With DFT-HSE06, we obtain for orthorhombic SiSO [I2₁2₁2₁] (remark: doubtful: the cell and its end members may not have kept one structure) a mixing energy relative to SiS₂ and SiO₂ in the I4̄2d structure of 106.8 meV atom⁻¹.